Relaxed structures from a DFT study of a free-standing 0.96 nm diameter [2-1-10] nanowire of Pd2Si (P-62m); 33 atoms per repeat

They can include metastable forms, forms that only their symmetry keeps from distorting, and reference structures, such as a clean host or a free molecule. Many lattices were held, and may come from another functional.

A wire (22 Pd and 11 Si atoms), relaxed in PBEsol:
33
Lattice="6.4791 0 0 0 20.9 0 0 -10.45 18.0999" pbc="T F F"
Pd 4.25 4.757 4.908
Si 0.001 5.134 5.431
Pd 1.875 3.491 5.671
Pd 2.163 6.39 5.743
Pd 5.393 3.132 6.798
Pd 4.964 6.592 6.859
Si 3.286 2.082 7.076
Si 3.308 4.809 7.097
Si 3.101 8.152 7.207
Pd 0.697 8.174 7.35
Pd 1.052 1.537 7.589
Pd 0.758 5.01 7.653
Pd 4.78 4.811 9.05
Pd 2.558 6.555 9.047
Si 6.38 6.711 9.048
Pd 4.752 8.381 9.047
Pd 2.391 9.603 9.046
Si 0.11 9.758 9.046
Pd 4.57 1.614 9.054
Si 6.468 3.044 9.053
Pd 2.472 3.373 9.052
Pd 0.759 5.014 10.447
Pd 1.054 1.54 10.518
Pd 0.697 8.176 10.744
Si 3.101 8.153 10.886
Si 3.287 2.088 11.031
Si 3.307 4.814 11.003
Pd 4.965 6.596 11.239
Pd 5.395 3.136 11.306
Pd 1.874 3.497 12.433
Pd 2.163 6.396 12.357
Si 0.001 5.141 12.669
Pd 4.249 4.764 13.192

A wire (22 Pd and 11 Si atoms), relaxed in PBEsol:
33
Lattice="6.4791 0 0 0 20.9 0 0 -10.45 18.0999" pbc="T F F"
Pd 4.264 4.793 4.893
Si 0.019 5.138 5.43
Pd 1.903 3.493 5.659
Pd 2.173 6.397 5.756
Pd 5.349 3.151 6.796
Pd 4.985 6.592 6.867
Si 3.264 2.051 7.086
Si 3.318 4.806 7.093
Si 3.121 8.156 7.218
Pd 0.715 8.178 7.364
Pd 1.013 1.554 7.566
Pd 0.77 4.987 7.652
Pd 4.578 1.599 9.05
Si 6.454 3.048 9.05
Pd 2.475 3.347 9.05
Pd 4.777 4.819 9.05
Pd 2.562 6.552 9.05
Si 6.399 6.699 9.05
Pd 4.775 8.384 9.05
Pd 2.413 9.614 9.05
Si 0.13 9.772 9.05
Pd 0.77 4.987 10.448
Pd 1.013 1.554 10.533
Pd 0.715 8.178 10.736
Si 3.121 8.156 10.882
Si 3.264 2.051 11.014
Si 3.318 4.806 11.007
Pd 4.985 6.592 11.233
Pd 5.349 3.151 11.304
Pd 2.173 6.397 12.344
Pd 1.903 3.493 12.441
Si 0.019 5.138 12.67
Pd 4.264 4.793 13.207

A wire (22 Pd and 11 Si atoms), relaxed in r2SCAN:
33
Lattice="6.4791 0 0 0 20.9 0 0 -10.45 18.0999" pbc="T F F"
Pd 4.298 4.773 4.852
Si 0.029 5.154 5.412
Pd 1.885 3.482 5.629
Pd 2.189 6.395 5.752
Pd 5.376 3.1 6.787
Pd 4.958 6.61 6.852
Si 3.345 4.764 7.048
Si 3.266 2.064 7.07
Si 3.108 8.192 7.209
Pd 0.704 8.214 7.358
Pd 1.038 1.489 7.578
Pd 0.755 5.003 7.644
Pd 4.553 1.563 9.05
Pd 4.768 4.813 9.05
Pd 2.554 6.599 9.05
Si 6.378 6.719 9.05
Pd 4.764 8.418 9.05
Pd 2.401 9.672 9.05
Si 0.119 9.804 9.05
Si 6.452 3.012 9.05
Pd 2.461 3.351 9.05
Pd 1.038 1.488 10.522
Pd 0.755 5.003 10.456
Pd 0.704 8.213 10.742
Si 3.108 8.192 10.891
Si 3.267 2.064 11.03
Si 3.345 4.764 11.051
Pd 4.958 6.609 11.248
Pd 5.376 3.099 11.313
Pd 2.189 6.394 12.348
Pd 1.885 3.482 12.471
Si 0.029 5.154 12.688
Pd 4.298 4.773 13.248
